DFT results

At the r2SCAN meta-GGA level, a (110) slab of Ti₅TaCo₄ (P4/mmm, no. 123) (4.2-Å-thick slab) (remark: doubtful) shows a surface energy of 2.19 J/m².

According to vdW-DF3-opt1, a (100) slab of La₃Si₂C₂ (I4/mmm, no. 139) (5.7-Å-thick slab) has a surface energy of 1.48 J/m².

At the DFT-LDA level, the (001) surface of CrAsTe (P213) (12.5 Å film) (remark: doubtful: it includes the strain energy of another functional's geometry) shows a surface energy of 0.90 J/m².

At the r2SCAN meta-GGA level, a (010) slab of tin(II) oxide (P2₁2₁2₁, no. 19) (10.9-Å-thick slab) shows a surface energy of 0.54 J/m².

According to DFT (PBEsol), a (001) slab of LaNi₄In₆ (I4̄2m, no. 121) (4.7-Å-thick slab) has a surface energy of 1.29 J/m².

According to TM, a (100) slab of LiAgMoO₄ (I4̄, no. 82) (12.6-Å-thick slab) (remark: doubtful: it includes the strain energy of another functional's geometry) has a surface energy of 0.34 J/m².

According to WC, a (101) slab of Ba₃Lu₂O₆ (I4/mmm, no. 139) (4.2-Å-thick slab) (remark: doubtful: it includes the strain energy of another functional's geometry) has a surface energy of 0.78 J/m².

According to r2SCAN meta-GGA, the (100) surface of LaCoBN (P4/nmm) (12.9 Å film) has a surface energy of 1.92 J/m².

According to HISS, the (010) surface of Ag3Zn3Ga2 (C2/m) (8.5 Å film) (remark: doubtful: it includes the strain energy of another functional's geometry) has a surface energy of 0.85 J/m².

According to PET-OMat-S (machine-learned potential), the (010) surface of MgLa2RhO6 (P21/c) (8.4 Å film) has a surface energy of 1.20 J/m².

According to HSE06 hybrid DFT, a (100) slab of Y₃PSb₂ (I4/mmm, no. 139) (10.5-Å-thick slab) (remark: doubtful: it includes the strain energy of another functional's geometry) has a surface energy of 1.18 J/m².

At the SevenNet-0 (machine-learned potential) level, the (100) surface of EuHBr (P4/nmm) (8.1 Å film) shows a surface energy of 0.40 J/m².

According to r2SCAN meta-GGA, a (112̄0) slab of In₃AlN₃P (P3m1, no. 156) (5.3-Å-thick slab) has a surface energy of 0.86 J/m².

According to DFT (PBEsol), the (010) surface of BaCaCdAs2 (Cmc21) (8.8 Å film) has a surface energy of 0.67 J/m².

According to optB88-vdW, the (100) surface of Hf2CoSn (P21/m) (16.3 Å film) (remark: doubtful: it includes the strain energy of another functional's geometry) has a surface energy of 1.43 J/m².

At the EAM (force field) level, a (001) slab of B19′ NiTi (13.9-Å-thick slab) (remark: doubtful) shows a surface energy of 1.71 J/m².

According to PBEsol+D3(BJ), a (010) slab of MgZnTe₂ (Pna2₁, no. 33) (17.7-Å-thick slab) has a surface energy of 0.56 J/m².

At the r²SCAN+rVV10 level, the (100) surface of BiTeS2O (P4/nmm) (11.8 Å film) shows a surface energy of 0.55 J/m².

At the PET-OMat-S (machine-learned potential) level, a (110) slab of MgRhSb (F4̄3m, no. 216) (13.1-Å-thick slab) shows a surface energy of 0.88 J/m².

According to DFT-LDA, a (100) slab of TiNiGeSi (Pmn2₁, no. 31) (3.8-Å-thick slab) (remark: doubtful: it includes the strain energy of another functional's geometry) has a surface energy of 1.60 J/m².

At the optB88-vdW level, a (110) slab of Y₂PtIn (P4/mmm, no. 123) (5.0-Å-thick slab) (remark: doubtful: it includes the strain energy of another functional's geometry) shows a surface energy of 1.15 J/m².

At the DFT (PBEsol) level, a (001) slab of Ni₃Ge₄ (C2/m, no. 12) (4.7-Å-thick slab) shows a surface energy of 1.30 J/m².

According to PET-OMat-S (machine-learned potential), a (100) slab of Rb₂ZnAsH (P2₁/m, no. 11) (13.4-Å-thick slab) has a surface energy of 0.09 J/m².

At the r2SCAN meta-GGA level, the (001) surface of VGe (P213) (9.6 Å film) shows a surface energy of 1.66 J/m².

According to r2SCAN meta-GGA, a (010) slab of Cu₂GeSe₂Te (Imm2, no. 44) (11.9-Å-thick slab) has a surface energy of 0.34 J/m².

At the SevenNet-l3i5 (machine-learned potential) level, a (111) slab of L12 Fe₃Ni (4.0-Å-thick slab) shows a surface energy of 1.47 J/m².

According to HISS, the (10-11) surface of α-quartz GeO2 (P3121) (3.4 Å film) (remark: doubtful: it includes the strain energy of another functional's geometry) has a surface energy of 1.48 J/m².

At the HSE06 hybrid DFT level, a (101̄1) slab of MgZn₂N₂ (P3̄m1, no. 164) (12.8-Å-thick slab) shows a surface energy of 1.05 J/m².

According to r²SCAN+SOC, the (10-10) surface of SrAu2Cu (R-3m) (3.8 Å film) (remark: doubtful: it includes the strain energy of another functional's geometry) has a surface energy of 1.05 J/m².

At the DFT-LDA level, the (111) surface of YGa3 (Pm-3m) (12.2 Å film) (remark: doubtful: it includes the strain energy of another functional's geometry) shows a surface energy of 1.15 J/m².

According to DFT (PBEsol), a (100) slab of CoPt₂Ni (I4/mmm, no. 139) (5.7-Å-thick slab) has a surface energy of 2.55 J/m².

At the r2SCAN meta-GGA level, a (001) slab of manganese(IV) oxide (Fd3̄m, no. 227) (8.0-Å-thick slab) (remark: not the ground state) shows a surface energy of 1.25 J/m².